Formula	Method	Remark	Result
the gas-phase reaction GaH2(OMe) → GaH3 + HCHO	ωB97M-V//PBE0-D3(BJ)	not checked against measurements; the saddle lies below the separated products	single-step enthalpy barrier at 298 K 142.0 kJ/mol; activation Gibbs energy ΔG‡ at 298 K and 1 bar for a single step 143 kJ/mol; activation Gibbs energy ΔG‡ at 500 K and 1 bar for a single step 144 kJ/mol; activation Gibbs energy ΔG‡ at 700 K and 1 bar for a single step 145 kJ/mol
the gas-phase reaction BiH2(NEtMe) → BiH2(NHMe) + C2H4	PBE0-D3(BJ)	not checked against measurements	single-step enthalpy barrier at 298 K 236.0 kJ/mol; entropy of activation at 298 K and 1 bar (one step) 0 J/(mol K)
gas-phase reaction GeH3(NiPr2) → GeH3(NHiPr) + propene	ωB97M(2)//PBE0-D3(BJ)	not checked against measurements	single-step enthalpy barrier at 298 K 266.6 kJ/mol
the gas-phase oxygen transfer MoO2Br2 + CO → MoOBr2 + CO2	PBE0-D3(BJ)//ωB97X-D3(BJ)	the same calculation in ωB97M-V missed its lab check on activation energies	enthalpy of activation at 298 K (triplet pathway, from separated reactants) 223.6 kJ/mol